DFT-r2SCAN predicts that the Ru-O pair (Ru on Cu's site and interstitial O) in copper dialuminide (#140) (θ phase, supercell of 96 sites, pair separation 5.71 Å, no common host neighbour, O coordinated by 4 Al) has a minimum O-Al distance of 1.91 Å.